First-principles data

crystal	system	method	remark	energy change from the stoichiometric interface relative to O2 and H2 at 0 K, uncorrected [eV per OH added]
a shorted capacitor of polar (Pca21) ZrO2 (111) between Ru(0001) electrodes	6 cation planes thick, hcp Ru strained to fit the film, abrupt single-domain model, polarization counted from cubic fluorite, with 1/2 O added and 1/2 H added for each outermost cation at its top interface, polarized away from the top interface	RPBE on r2SCAN+rVV10 geometries	not checked against measurements; includes any change in the interface's reconstruction	-2.05
a shorted capacitor of polar (Pca21) Hf0.5Zr0.5O2 (001) between Si-ended CoSi2(001) electrodes	8 cation planes thick, ordered alloy, fluorite-type CoSi2 strained to fit the film, abrupt single-domain model, polarization counted from cubic fluorite, with 1/2 O added and 1/2 H added for each outermost cation at its top interface, polarized away from the top interface	PBEsol on r2SCAN+rVV10 geometries	not checked against measurements; the electrode is strained by up to 5.1%; an electrode reconstructed; includes any change in the interface's reconstruction	-4.40
polar Pca2_1 Hf0.5Zr0.5O2(001) slab between the Ta faces of two TaN(111) electrodes shorted together	8 cation planes thick, ordered alloy, rock-salt TaN strained to fit the film, abrupt single-domain model, polarization counted from cubic fluorite, with 1/2 O added and 1/2 H added for each outermost cation at its top interface, polarized away from the top interface	RPBE on r2SCAN+rVV10 geometries	not checked against measurements; an electrode reconstructed; an electrode reconstructed in the reference capacitor; includes any change in the interface's reconstruction	-4.38